Simulation summary

short-circuited Mo(110)/HfO2(001)/Mo(110) capacitor with a polar Pca2_1 film, 8 cation planes thick, bcc Mo strained to fit the film, abrupt single-domain model, polarization counted from cubic fluorite, with 1 O added for each outermost cation at its top interface
functional: PBEsol with a finer k-mesh on r2SCAN+rVV10 geometries
remark: not checked against measurements; an energy is sensitive to the k-mesh
areal energy difference ΔE/A (polarised up minus polarised down): -0.33 J/m^2

(001)-oriented polar orthorhombic Hf0.5Zr0.5O2 (space group Pca2_1) between short-circuited oxygen-terminated RuO2(100) electrodes, 8 cation planes thick, ordered alloy, rutile RuO2 strained to fit the film, abrupt single-domain model, polarization counted from cubic fluorite, with 1 O removed for each outermost cation at its top interface
functional: LDA on r2SCAN+rVV10 geometries
remark: not checked against measurements; an electrode reconstructed; an energy is sensitive to spin
areal energy difference ΔE/A (polarised up minus polarised down): 0.29 J/m^2

TiN/AlN/TiN stack in short circuit ((0001)-oriented wurtzite film, Ti-terminated (111) electrodes), 8 cation planes thick, rock-salt TiN strained to fit the film, abrupt single-domain model, with 2/3 N added for each outermost cation at its top interface
functional: PBEsol with a finer k-mesh on r2SCAN+rVV10 geometries
remark: not checked against measurements; an electrode reconstructed
areal energy difference ΔE/A (polarised up minus polarised down): -3.31 J/m^2

a shorted capacitor of polar (Pca21) Hf0.5Zr0.5O2 (111) between Rh(111) electrodes, 6 cation planes thick, ordered alloy, fcc Rh strained to fit the film, abrupt single-domain model, polarization counted from cubic fluorite, with 1/2 O added for each outermost cation at its top interface
functional: PBEsol with a finer k-mesh on r2SCAN+rVV10 geometries
remark: not checked against measurements
areal energy difference ΔE/A (polarised up minus polarised down): -0.40 J/m^2

short-circuited Ru(0001)/HfO2(111)/Ru(0001) capacitor with a polar Pca2_1 film, 6 cation planes thick, hcp Ru strained to fit the film, abrupt single-domain model, polarization counted from cubic fluorite, with 1/2 O removed and 1/2 F added for each outermost cation at its top interface
functional: PBEsol with a finer k-mesh on r2SCAN+rVV10 geometries
remark: not checked against measurements
areal energy difference ΔE/A (polarised up minus polarised down): -0.08 J/m^2